Computed values

r²SCAN+rVV10 predicts that a Cl atom (bonded to Hf, and to Zn of the surface; one of 2 alike) of intact adsorbed HfCl4 on bare zinc-blende ZnS(110) (coverage 0.82 × 10¹⁴ cm⁻²) has a d(Cl–Hf) of 2.49 Å, a d(Cl–Zn_surf) of 2.38 Å and a height above the topmost non-hydrogen atom of the adsorbate-free surface of 1.7 Å.